When the reaction SiCl4* → SiCl3* + Cl* on Ni/Si-terminated NiSi(111) precovered with 1.3 iPr-amd per nm² (1.54 nm² cell, iPr-amd: N,N'-diisopropylacetamidinate) is calculated with rev-vdW-DF2 (remark: DFT didn't follow the whole path), the d(Cl–Si) at the transition state for the bond being cleaved is 2.12 Å, the abs(ν_imag) at the TS, rigid slab is 93 cm⁻¹, the net adsorbate charge at the transition state from Bader analysis is -0.32 e and the ΔE_ZPE‡ for the forward reaction is -0.02 eV.

When the reaction SiCl4* → SiCl3* + Cl* on Si-terminated NiSi2(111) precovered with 15.6 Ni per nm² (1.15 nm² cell) is calculated with rev-vdW-DF2 (remark: DFT didn't follow the whole path), the d(Cl–Si) at the transition state for the bond being cleaved is 2.69 Å, the abs(ν_imag) at the TS, rigid slab is 49 cm⁻¹, the net adsorbate charge at the transition state from Bader analysis is -0.88 e and the ΔE_ZPE‡ for the forward reaction is -0.04 eV.